Calculated properties

crystal	space group	case	method	result
CsWNSe<sub>2</sub>	Pbcm, no. 57	-	G₀W₀@r²SCAN (with r²SCAN's spin-orbit coupling added)	theoretical min. direct gap (G0W0, incl. SOC) 2.20 eV; theoretical energy difference between the lowest direct and fundamental quasiparticle gaps (G₀W₀ including spin–orbit coupling) 0.02 eV
La<sub>4</sub>Si<sub>2</sub>TeS	R-3m, no. 166	(01-18) surface	r²SCAN+rVV10	WF 3.5 eV
LaAsS	Pnma, no. 62	temperature: 300	r²SCAN+rVV10	r2SCAN-BTE phonon thermal conductivity at 300 K, maximised over all directions 6.41 W m⁻¹ K⁻¹; isotopically pure average lattice thermal conductivity at 300 K (r2SCAN, BTE) 5.16 W m⁻¹ K⁻¹; Γ<sub>4ph</sub>/Γ<sub>total</sub> of heat-carrying phonons at 300 K (r2SCAN, BTE) 4.9 %; phonon mean free path at 50% cumulative lattice thermal conductivity at 300 K (BTE, r2SCAN) 27.2 nm; lattice thermal conductivity along the a axis at 300 K from the Boltzmann transport equation with r2SCAN 5.59 W m⁻¹ K⁻¹; κ<sub>ph</sub>(300 K) parallel to b from the Peierls–Boltzmann equation at the r²SCAN level 6.41 W m⁻¹ K⁻¹
Hf<sub>3</sub>GaN	Cmcm, no. 63	(011) surface	r²SCAN	surface formation energy 2.1 J/m²
PbCdBr<sub>4</sub>	I4<sub>1</sub>/a, no. 88	-	optB86b-vdW	theoretical E<sub>gap</sub> 3.1 eV
Ti<sub>4</sub>Ni<sub>5</sub>Sb<sub>5</sub>	I-4, no. 82	(210) surface, without spin polarization	r²SCAN	WF 4.3 eV
spinel magnesium scandium selenide	Fd-3m, no. 227	-	r²SCAN	shear elastic modulus 23 GPa; Young's modulus (Y) 63 GPa
Nb<sub>2</sub>AuSi<sub>2</sub>Sb<sub>2</sub>	P-4m2, no. 115	-	r²SCAN	E<sub>form</sub> -0.3 eV/atom